DFT results

| Compound | Space group | Functional | Calculated band gap [eV] |
|---|---|---|---|
| CsCe(BO3)F2 | P-1 | HSE | 3.6 |